crystal; method; remark; ΔG_ads (harmonic approximation, 200 °C, 10 Pa) [eV]; ΔG_ads (harmonic approximation, 300 °C, 10 Pa) [eV]; ΔG_ads (harmonic approximation, 400 °C, 10 Pa) [eV]
adsorbed AlH2Cl on Al-terminated Al3Ti(110); r2SCAN+rVV10//rev-vdW-DF2; the same calculation in rev-vdW-DF2 missed its lab check on binding energies; -0.85; -0.59; -0.34
CH3C(CH2)OH adsorbate on Ru/Si-terminated RuSi(110) in the CsCl structure; r2SCAN+rVV10//rev-vdW-DF2; the same calculation in rev-vdW-DF2 missed its lab check on binding energies; 0.24; 0.50; 0.75
CH3OH on the mixed aluminum/rhodium-terminated RhAl (110) surface; optB88-vdW//rev-vdW-DF2; the same calculation in rev-vdW-DF2 missed its lab check on binding energies; 0.42; 0.65; 0.88
Ni(EtCp)2 adsorbed on Ni/Si-terminated NiSi(111); rev-vdW-DF2; this method missed its lab check on binding energies; -0.51; -0.18; 0.16
O2 adsorbed on N/Ti-terminated TiN(100); optB88-vdW//rev-vdW-DF2; the same calculation in rev-vdW-DF2 missed its lab check on binding energies; -1.94; -1.69; -1.44
HN(CH3)2 on the silicon-terminated (021) surface of C49-phase TiSi2 (lattice parameters a < c < b); r2SCAN+rVV10//rev-vdW-DF2; the same calculation in rev-vdW-DF2 missed its lab check on binding energies; 0.06; 0.31; 0.56
SiHI3 adsorbed on δ-Ni2Si(100) (b < a < c setting) with Ni termination; r2SCAN+rVV10//rev-vdW-DF2; "the same calculation in rev-vdW-DF2 missed its lab check on binding energies; some starts fell apart, so it may be short-lived"; -1.30; -1.03; -0.77
adsorbed CH2CCH2 on Si-terminated NiSi2(111); rev-vdW-DF2; this method missed its lab check on binding energies; -0.64; -0.36; -0.08